Simulation summary

β-Si3N4(0001) with 6.0 Cl and 6.0 NH per nm², band of the antisymmetric Si-N stretch of NH bonded to two Si (mixed with the bend of NH bonded to two Si; 9 modes per cell), 1.5 nm² cell by r2SCAN+rVV10 (remark: such values missed their lab check in r2SCAN+rVV10) -> intensity-weighted mean harmonic frequency 967 1/cm
HfO2 [Pca21], Ti on Hf's site next to interstitial O, charge 0, at a 3-fold site of O, C1 symmetry, local vibrational mode: the only one, mainly a stretch of O-O by HSE06 at r2SCAN's lattice (remark: its lab check passed, but had no case like this; the structure may be metastable in r2SCAN) -> harmonic frequency 1050 1/cm
amorphous InGaZnO4 with a surface OH density of 6.9 nm⁻², band of the O-H stretch of weakly hydrogen-bonded OH bonded to two Zn (one mode per cell) at the reacting site before the step O-H* + O-MoO2Cl* → (O)2MoO2* + HCl (earlier: MoO2Cl2 binds at O-H and loses Cl as HCl), lateral cell size 1.2 nm² by r2SCAN+rVV10 (remark: such values missed their lab check in r2SCAN+rVV10; one small patch, and a learned potential made the glass) -> harmonic vibrational frequency 3728 1/cm, harmonic wavenumber after deuteration (H → D) 2715 1/cm
α-cristobalite SiO2(101) with 4.9 single silanols per nm², band of the antisymmetric Si-O stretch of O bonded to two Si (one mode per cell) at the reacting site after the step O-H* + SiMe3(OMe) → O-SiMe2(OMe)* + CH4, 1.6 nm² cell by PBEsol (remark: such values missed their lab check in r2SCAN+rVV10; the product may have lower forms) -> harmonic vibrational frequency 1160 1/cm
2H-MoS2 [P63/mmc], N on S's site next to Re on Mo's site, 2H polytype, at the measured lattice, charge 0, Cs symmetry, local vibrational mode: the 3rd highest of 4 by RPBE -> harmonic frequency 530 1/cm
zinc blende ZnTe, Al_Zn-H_i, charge 0, C3v symmetry, local vibrational mode: the 3rd highest of 3, 2-fold degenerate by HSE06 at r2SCAN's lattice -> harmonic vibrational frequency (64-site supercell, single k-point) 320 1/cm
bare Ir(111) surface, band of the antisymmetric Ti-N stretch of N bonded to two C, Ir and Ti (mixed with the skeletal bend at N bonded to two C, Ir and Ti; one mode per cell) at the reacting site after the step Ti(NMe2)4 → Ti(NMe2)3* + NMe2*, lateral cell size 1.0 nm² by r2SCAN+rVV10 (remark: such values missed their lab check in r2SCAN+rVV10; the product may have lower forms) -> harmonic vibrational frequency 555 1/cm, harmonic wavenumber after deuteration (H → D) 499 1/cm
CaF2 [Fm-3m], Na on Ca's site next to interstitial F, charge 0, Cs symmetry, local vibrational mode: the highest of 3, an asymmetric F-F-F stretch by RPBE at r2SCAN's lattice (remark: the structure may be metastable in r2SCAN; the structure changed as it relaxed) -> harmonic vibrational frequency (72-site supercell, single k-point) 602 1/cm